First-principles data

| crystal | space group | system | theory | remark | result |
|---|---|---|---|---|---|
| NaAgGa2S2Te2 | C2 | - | DFT-HSE06 | - | bulk modulus B 35 GPa |
| Nb3Cr | P4/mmm | - | DFT-r2SCAN | - | lowest zone-center optical phonon frequency (negative if imaginary) 112.7 cm-1 |
| Fe2Pd3Zn | P4/mmm | - | HSEsol | - | volume 13.7 Å³/atom |
| Mg2AgAlS4 | I-42m | - | r2SCAN+D3(BJ) | - | volume 21.6 Å³/atom |
| Ti2In | P6_3/mmc | - | DFT (LDA) | - | volume 17.5 Å³/atom |
| KTiO3 | C2/m | - | DFT-r2SCAN | doubtful | CBM effective mass 1.39 m_e |
| SrGa2P2 | P6_3/mmc | using the SrAl2P2 cell parameters | evGW@r2SCAN | - | calculated VBM–CBM gap 0.88 eV |
| Sr2RuAgN | P4/mmm | - | DFT-PBEsol | - | density of states within about 0.2 eV of the Fermi energy 0.396 states/eV per atom; Voigt–Reuss–Hill shear modulus 37.75 GPa; E_VRH 96.50 GPa; elastic stiffness coefficient c11 114.4 GPa; elastic stiffness coefficient c12 18.60 GPa; elastic stiffness coefficient c13 33.52 GPa |
| MgHgBe2Te4 | P3m1 | on the lattice of CdHgBe2Te4 | DFT-r2SCAN | - | lowest zone-center optical phonon frequency (negative if imaginary) 21.77 cm-1 |
| Li2H6PtO6 | P-3 | under biaxial strain of -1.5% in the (0001) plane | MACE-MPA-0+D3(BJ) (machine-learned potential) | - | energy relative to the unstrained structure 1.216 meV atom⁻¹; half-trace of the in-plane stress tensor (compression negative) -1.812 GPa |
| Ag2GeS3 | Cc | under biaxial strain of +1% in the (010) plane | DFT-HSE06 | without LO-TO splitting | top zone-centre optical mode 421 cm-1 |
| KScC2O6 | R-3 | - | SevenNet-0 (machine-learned potential) | without LO-TO splitting | top zone-centre optical mode 1364 cm-1 |